crystal & space group & system & functional & remark & result \\
\hline
bare cobalt(0001) & - & reaction Ru(EtCp)2 → C14H17Ru* + H* (by C-H scission; Ru(EtCp)2 = bis(ethylcyclopentadienyl)ruthenium) at a full inhibitor layer of butanal (bound by butanal → C4H7O* + ½ H2; 6.1 per nm²), less one molecule per cell,, cell footprint 1.47 nm², gas pressure set to 10 Pa & transition-state theory on optB88-vdW//r2SCAN+rVV10 & not checked against measurements; assumes that the H is carried off; the reference layer relaxed to a lower form; with estimated vibrations & log10 of the site-normalized net reaction rate in s⁻¹ at 150 °C, with competing channels neglected -11.8; log10 of the site-normalized net reaction rate in s⁻¹ at 250 °C, with competing channels neglected -9.8; log10 of the site-normalized net reaction rate in s⁻¹ at 350 °C, with competing channels neglected -8.4 \\
Al & - & Ag–vacancy pair moving on the Al sublattice, path: the lowest for long-range travel & DFT-PBEsol & this method missed its lab check & lowest eigenvalue of the saddle-point elastic dipole tensor relative to the orientation-averaged ground state (positive for lattice expansion) -0.2 eV; intermediate principal value of the saddle-point elastic dipole tensor relative to the orientation-averaged ground state (positive = expansive) 0.8 eV; largest principal value of the saddle-point elastic dipole tensor relative to the orientationally averaged ground-state dipole tensor (positive for lattice expansion) 4.6 eV \\
zincblende SiGe & - & Si vacancy (V$_{Si}$), ordered alloy, lowest-energy configuration for each charge state & DFT-r2SCAN & the spin is unsure; not checked against measurements & relaxation volume in charge state -1 with the Fermi level at the valence band maximum -11.7 Å³; relaxation volume (charge state -1, electron reservoir at the CBM) -8.9 Å³; slope of defect formation energy vs. (001) biaxial tensile strain, charge state -1, Fermi level at VBM 80 meV/%; strain sensitivity of the defect formation energy under [110] uniaxial tensile stress, signed minimum over orientations (q = -1, Fermi level at VBM) 34 meV/%; max. dE_f/dε over orientations (uniaxial stress ∥ [110], tensile ε > 0, q = -1, E$_F$ = E$_{VBM}$) 44 meV/% \\
Si(100)-(2×1), with one H on each dimer atom & - & band of the Si-H stretch of SiH bonded to three Si (2 modes per cell) at the reacting site after the step Si-H* + RuCp2 → Si-Ru(C5H5)* + CpH, 1.2 nm² cell & DFT-PBEsol & the product may have lower forms & average length of the stretching bonds 1.510 Å \\
α-TeO$_2$ & P4$_1$2$_1$2, No. 92 & Si on the Te site (Si$_{Te}$) & DFT-HSE06 & the host's gap may be too narrow & transition level (0/-2) above E$_v$ 3.15 eV; transition level (0/-2) below E$_c$ 1.05 eV \\
elementary step SiF$_2$I* → SiFI* + F* on Si-terminated MoSi$_2$(10-11) (hexagonal phase) & - & - & optB88-vdW//rev-vdW-DF2 & the same calculation in rev-vdW-DF2 missed its lab check & activation energy from the adsorbed reactant 0.27 eV \\
RhGe$_4$ & P3$_1$21, No. 152 & r2SCAN-optimized geometry & r2SCAN with spin–orbit coupling & - & areal ballistic conductance for transport normal to the (0001) plane 0.300 ×10¹⁵ S/m²; areal ballistic conductance for transport normal to the (10-10) plane 0.182 ×10¹⁵ S/m²; areal ballistic conductance for transport normal to the (11-20) plane 0.180 ×10¹⁵ S/m²; areal ballistic conductance for transport normal to the (10-11) plane 0.230 ×10¹⁵ S/m² \\
amorphous form of In$_2$O$_3$ & - & In atom (bonded to 6 O; 3.79 Å from the defect) at an O vacancy (charge 0; the missing O was bonded to 4 In; nearest metals In at 1.6 Å, In at 1.8 Å, In at 2.4 Å, In at 2.5 Å and In at 3.7 Å) & DFT-r2SCAN & such values missed their lab check, which had only other elements; a learned potential made the glass & ¹¹⁵In NQCC (C_Q) 153 MHz; electric field gradient asymmetry parameter 0.28 \\